Calculated properties

1. Ag$_2$CuAl (space group I$\bar{4}$m2, #119): DFT-PBEsol DOS within ~0.2 eV of E$_F$ 0.312 states/eV per atom, average Fermi velocity 9.998 10⁵ m/s
2. MnFe$_2$Ni$_9$ (space group P4/mmm, #123), under biaxial strain of +1.6% in the (001) plane, other dimensions fixed: MEAM (force field) strain energy E$_s$ 6.949 meV atom⁻¹, mean biaxial stress (tension positive) 5.943 GPa
3. VO$_2$(B): DFT (LDA) magnetic moment 0.33 Bohr magnetons per atom
4. SrMnSn$_2$ (space group I4/mmm, #139): DFT (LDA) (remark: not the ground state; doubtful) cell volume per atom 25.2 Å^3/atom